Simulation summary

1. zinc-blende GaN (F-43m): r²SCAN theoretical bandgap energy 2.1 eV [experiment: band gap = 3.3 eV (zincblende, 0 K, direct)]
2. TaMoS$_3$Se (P3m1, no. 156): r2SCAN+D3(BJ) lowest Γ-point phonon frequency excluding acoustic modes (imaginary reported as negative) 24.58 cm-1